β-Si3N4, vacant Si site, defect charge 0, total spin 1, approximate point group Cs by DD-PBE0 on HSE06 geometries -> net spin on all the N atoms 1.97 electrons, net spin on all the Si atoms 0.03 electrons
sinoite (Si2N2O), antisite N on the O sublattice, defect charge +1, total spin 1, approximate point group Cs by DD-PBE0 on HSE06 geometries (remark: HSE06, which gave the structure, may spread the hole too far) -> net spin on all the N atoms 2.00 electrons, net spin on all the O atoms 0.02 electrons, net spin on all the Si atoms -0.02 electrons